Si(111), with one H on each top Si atom, then modified (added H: 5.2 per nm²), recoil ejection of SiH3 from the surface, SiH₃ group with 1 Si–Si back-bond and its Si at 0.55 Å below the outermost atom, launched as a whole along the outward normal, 1.15 nm² surface cell, T = 0 K / RPBE on r²SCAN geometries (remark: the same calculation in r2SCAN missed its lab check on differences between elements' cohesive energies) / ΔE for removal of neutral SiH₃ to infinity (all atoms frozen): 2.63 eV